{"formula": "hydroxyl-terminated α-Al2O3(0001) at a bridging OH coverage of 15.3 nm⁻²", "case": "Ti atom (in Cl2Ti; bonded to 2 Cl, and to 3 O of the surface) of the adsorbed product of the step O-H* + O-TiCl3* → (O)2TiCl2* + HCl (earlier: TiCl4 binds at O-H and loses Cl as HCl), adsorbed at an areal density of 0.73/nm²", "xc": "r²SCAN ΔSCF on r²SCAN+rVV10 geometries", "remark": "not checked against measurements; the product may have lower forms; less sure for a transition metal in a compound", "Ti 2p3/2 initial-state shift vs. Ti bound to 4 Cl in TiCl4(g) [eV]": -2.51}